r²SCAN gives CsCl-type MgSc (+1.6% strain along [110], no Poisson relaxation) a DOS within ~0.2 eV of EF of 1.073 states/eV per atom, an average vF of 3.697 10⁵ m/s, an energy relative to the unstrained structure of 1.992 meV/atom and a tension-positive uniaxial stress of 1.787 GPa.
MACE-MPA-0 (machine-learned potential) gives In4PAs3 [I-42m] (remark: without LO-TO splitting) a highest phonon wavenumber at q = 0 (without LO–TO splitting) of 296 cm⁻¹.